{"compound": "3-layer stack of H-MoTe2 in AbA BcB CaC stacking", "system": "sites lettered from the bottom, anions in capitals, doped by two symmetric gates, carriers at 300 K, atoms held fixed", "method": "DFT (LDA)", "remark": "not checked against measurements", "carrier density in layer 1 from the bottom normalized to the total of 1×10¹³ electrons/cm²": 0.41, "carrier density in layer 2 from the bottom normalized to the total of 1×10¹³ electrons/cm²": 0.43, "carrier density in layer 3 from the bottom normalized to the total of 1×10¹³ electrons/cm²": 0.16, "carrier density in layer 1 from the bottom normalized to the total of 3×10¹³ electrons/cm²": 0.40, "carrier density in layer 2 from the bottom normalized to the total of 3×10¹³ electrons/cm²": 0.40, "carrier density in layer 3 from the bottom normalized to the total of 3×10¹³ electrons/cm²": 0.19}
{"compound": "unimolecular gas-phase decomposition of TiCl4(AsH3) to TiCl4 + AsH3", "method": "r2SCAN-D4//ωB97X-D3(BJ)", "remark": "not checked against measurements", "bond dissociation energy (BDE) at 0 K [eV]": 0.02}
{"compound": "AlSb (aluminum antimonide)", "space_group": "F-43m", "system": "Cl_Sb", "method": "hybrid DFT (HSE06)", "remark": "a charge may not be stable", "lowest value of q among the stable charge states [e]": -2}
{"compound": "bare RuAl(110)", "system": "N atom (bonded to H and 2 C, and to Ru of the surface) of intact adsorbed HNEt2, coverage 1.00 per nm²", "method": "PBEsol ΔSCF on r2SCAN+rVV10 geometries", "remark": "not checked against measurements", "core-level N 1s binding-energy shift (relative to N bonded to H and 2 C in gaseous HNEt2, after adding the adsorbate-free surface's work function) [eV]": 0.40}
{"compound": "o-Hf0.5Zr0.5O2 (Pca2₁, polar) with 3.12% of O sites vacant and uncompensated", "system": "stress-free, one quasi-random Hf16Zr16O62 cell, uniform polarization reversal with oxygen crossing the cation planes, through Pbcm", "method": "r2SCAN+rVV10", "remark": "this method missed its lab check; real films switch at far lower fields", "theoretical intrinsic coercivity from the steepest slope of the polarization-reversal path, forward [MV/cm]": 14.2, "intrinsic coercive field from the maximum slope of the switching path, backward [MV/cm]": 14.0}
{"compound": "bare Ru(0001) surface", "system": "Cl atom (in CH3AlCl; bonded to Al, and to Ru of the surface) of reacted AlMeCl2 (split into CH3AlCl (on Ru) and Cl (on Ru)), coverage 0.99 per nm²", "method": "r2SCAN ΔSCF on r2SCAN+rVV10 geometries", "remark": "not checked against measurements; other products may be lower", "core-level Cl 2p3/2 binding-energy shift (relative to Cl bonded to Al in gaseous AlMeCl2, after adding the adsorbate-free surface's work function) [eV]": -2.36, "initial-state part of the Cl 2p3/2 shift (relative to Cl bonded to Al in gaseous AlMeCl2, after adding the adsorbate-free surface's work function) [eV]": 0.75, "final-state (screening) part of the Cl 2p3/2 shift (relative to Cl bonded to Al in gaseous AlMeCl2, after adding the adsorbate-free surface's work function) [eV]": -3.11}
{"compound": "pristine Co(0001)", "system": "reaction Ru(EtCp)2 → C14H17Ru* + H* (by C-H scission; Ru(EtCp)2 = bis(ethylcyclopentadienyl)ruthenium) at a full inhibitor layer of (dimethylamino)trimethylsilane (bound by SiMe3(NMe2) → SiC5H14N* + ½ H2; 2.0 per nm²), 1.47 nm² cell, gas at 10 Pa", "method": "transition-state theory on r2SCAN+rVV10", "remark": "not checked against measurements; the inhibitors move aside, over an unknown barrier; with estimated vibrations", "Arrhenius activation energy at 250 °C, relative to the adsorbed state [eV]": 1.06, "log10 of the attempt frequency for reaction from the adsorbed state in s⁻¹ at 250 °C": 13.1, "log10[k(250 °C)/s⁻¹] for the adsorbed precursor state reacting": 2.9, "log10 k_r (reverse reaction, k_r in s⁻¹) at 250 °C": 5.8, "log10 of the reaction probability per surface collision at 250 °C": -7.9}
{"compound": "C7H3NO4²⁻ in aqueous solution", "system": "singlet; ligand, in any protonation state: dipicolinate", "method": "B3LYP-D4/C-PCM with no outer waters", "harmonic wavenumber of the highest-frequency mode [cm⁻¹]": 3232}
{"compound": "added Al atom in a-Ta40W35Si25", "system": "relaxed from the largest voids, mean over sites", "method": "DFT (r2SCAN)", "remark": "this method missed its lab check; a learned potential made the glass; some hops end in hardly any well; other atoms move most in some hops; some hops don't start from their lowest state; the glass settled further at some sites; single hops understate the barrier to diffusion", "lowest barrier for a single hop [eV]": 1.25, "saddle-point solution energy of the lowest-barrier hop vs. bulk Al [eV]": 1.79}
{"compound": "amorphous Si3N4 with surface densities of 4.3 NH2 and 4.3 NH per nm²", "system": "reaction [C2H3O2]* + WF6 → F* + [C2H3O2]WF5 at a full inhibitor layer of acetic acid (bound by AcOH + NH2* → C2H3O2* + NH3; 4.3 per nm²), 1.16 nm² cell, gas at 10 Pa", "method": "transition-state theory on HSE06-D3(BJ)//r2SCAN+rVV10", "remark": "not checked against measurements; a higher saddle may lie on the way; from a constrained structure, not a true saddle; its edge-sharing tetrahedra may be unusually reactive; one patch of a glass that a learned potential made; the slab has a lower form; with estimated vibrations", "log10[k(400 °C)/s⁻¹] for the adsorbed precursor state reacting": 0.3}
{"compound": "amorphous SiO2 with 4.1 OH per nm²", "system": "band of the antisymmetric deformation of CH3 bonded to Si (4 modes per cell) at the reacting site after the step O-H* + O-SiMe2(NMe2)* → (O)2SiMe2* + HNMe2 (earlier: SiMe2(NMe2)2 binds at O-H and loses NMe2 as HNMe2), 1.5 nm² cell", "method": "DFT-PBEsol", "remark": "such values missed their lab check in r2SCAN+rVV10; one small patch, and a learned potential made the glass; the product may have lower forms", "mean harmonic wavenumber weighted by IR intensity [cm⁻¹]": 1379}
{"compound": "Al", "space_group": "Fm-3m", "system": "randomly placed interstitial H atoms, 12.0 per 100 lattice sites, atoms at rest, averaged over directions", "method": "r2SCAN + Kubo-Greenwood on PBEsol geometries", "remark": "not checked against measurements", "residual electrical resistivity [μΩ·cm]": 9.0, "ratio of residual resistivity ρ_0 to defect content [μΩ cm per % of sites]": 0.75}
{"compound": "Σ5 (210)[001] symmetric tilt grain boundary of Cu3Au-type Al3Sc with substitutional Ta on Sc sites", "system": "0.89 solute atoms per nm²", "method": "PBEsol + Landauer transport", "remark": "the same calculation in r2SCAN missed its lab check on pure metals' clean boundaries; may not be converged", "excess specific resistance relative to the clean boundary [fΩ m²]": 0.050, "RA product [fΩ m²]": 1.53, "mean electron reflectance [%]": 46.9, "Landauer conductance per unit area [×10¹⁵ S/m²]": 0.3071}
{"compound": "(110)Si/SiO2 structure", "system": "Si atom (bonded to 1 O at 1.87 Å and 3 Si at 2.34 to 2.38 Å; 2.5 Å from the defect's centre; 0.8 Å into the Si from the interface) at interstitial H (charge +1; 1.2 Å into the amorphous SiO2 from the interface) in a stack", "method": "HSE06 ΔSCF", "remark": "atoms' shifts narrowly missed their lab check; one small model of the interface; the frozen core made Si's shifts 12% too large in test molecules", "ΔE_B(Si 2p) relative to the same atom in the defect-free system [eV]": 0.89}
{"compound": "gaseous BClI2", "system": "name: chlorodiiodoborane", "method": "B2GP-PLYP-D3(BJ)//ωB97X-D3(BJ)", "ionization energy without geometry relaxation [eV]": 9.41}
{"compound": "isolated neutral Ar–V atom pair", "system": "lowest electronic state found, positive if the V end is positive", "method": "scalar-relativistic r2SCAN", "μ(R = 0.5 Å) [D]": 2.05, "μ(R = 0.6 Å) [D]": 1.25, "μ(R = 0.7 Å) [D]": 1.60, "μ(R = 0.8 Å) [D]": 1.78, "μ(R = 0.9 Å) [D]": 1.45, "μ(R = 1 Å) [D]": 0.13}